Computed values

crystal	system	theory	remark	XPS chemical shift of Ti 2p3/2 from the substrate component [eV]
hydroxylated anatase TiO2(001), with 4.7 terminal OH per nm²	surface Ti atom (bonded to 4 O, and to O of the adsorbate; 1.5 Å below the adsorbate-free surface's top heavy atom) beside the adsorbed product of the step OH* + MeOH → OMe* + H2O, coverage 0.78 per nm²	HSE06 ΔSCF on r2SCAN+rVV10 geometries	the real surface's full reconstruction is left out; the product may have lower forms; less sure for a transition metal in a compound	-0.43